We ran PBE on BaMgF2Br2 in Cm and found that its CBM effective mass is 0.48 m₀.

We ran PBE+D3 on GaBP2 in R3m and found that its CBM effective mass is 0.32 m₀.

We ran WC on ordered Hf0.5Zr0.5NbO4 in P-4m2 (+3% biaxial strain in the (001) plane) (remark: doubtful) and found that its N(E) within ~0.4 eV of E_F is 0.499 states/eV per atom.

Measurements on Si3N4 (P63/m) find a shear modulus of 120 GPa (ceramic, 298 K, hot-pressed with MgO sintering aid). Measurements on Si3N4 (phase not stated) find a Young's modulus of 300 GPa (298 K). We ran GFN1-xTB (tight binding) on willemite-II silicon nitride and found that its arithmetic mean of the Voigt and Reuss shear moduli is 102.8 GPa, its isotropic Young's modulus in the Voigt–Reuss–Hill (VRH) scheme is 266.0 GPa and its ΔE relative to P63/m is 105.7 meV/atom.

We ran MACE-MPA-0 (machine-learned potential) on InAl2P3 in P3m1 and found that its enthalpy of formation is -0.5 eV/atom.

When In4GaAlN6 in P3m1 (+1% uniaxial strain along [11-20]) is calculated with LDA, the CBM effective mass is 0.06 m₀.

We ran PBEsol on ordered Sc0.6In0.4N in R-3m (-0.75% biaxial strain in the (0001) plane) and found that its calculated energy band gap is 1.1 eV.

When ScSbSe2Te in R3m is calculated with HSE06, the calculated energy band gap is 0.8 eV.